Calculated properties

Q: What does r²SCAN give for tetragonal Co$_{5}$Al$_{4}$Ge in P4/mmm?
A: The bulk modulus is 183 GPa.

Task: estimate the r2SCAN+U result for orthorhombic BaNd$_{2}$NiO$_{5}$ in Immm.
Answer: bulk modulus 132 GPa

Task: estimate the r²SCAN result for HfVSi in I4/mmm (no spin).
Answer: bulk modulus 171 GPa

Task: estimate the r²SCAN result for Ti4Cu2O in Fd-3m.
Answer: bulk modulus 166 GPa

Q: What does r²SCAN give for Ag5Se3 in P-1?
A: The bulk modulus is 53 GPa.

Q: What does r2SCAN+U give for orthorhombic manganese uranate in Imma?
A: The bulk modulus is 93 GPa.

Task: estimate the r²SCAN result for hexagonal Zr$_{6}$FeSb$_{2}$ in P$\bar{6}$2m.
Answer: bulk modulus 111 GPa

Task: estimate the r2SCAN+rVV10 result for trigonal Al$_{2}$VTe$_{4}$ in P$\bar{3}$m1.
Answer: bulk modulus 31 GPa

Q: What does r2SCAN+rVV10 give for hexagonal actinium nitride in P6$_{3}$mc?
A: The bulk modulus is 81 GPa.

Task: estimate the r2SCAN+rVV10 result for monoclinic Cd$_{3}$AsI$_{3}$ in Pm.
Answer: bulk modulus 20 GPa

Q: What does r²SCAN give for hexagonal indium manganite in P6$_{3}$/mmc?
A: The bulk modulus is 193 GPa.

Q: What does r²SCAN give for rhombohedral Fe$_{6}$CoAl in R$\bar{3}$m?
A: The bulk modulus is 174 GPa.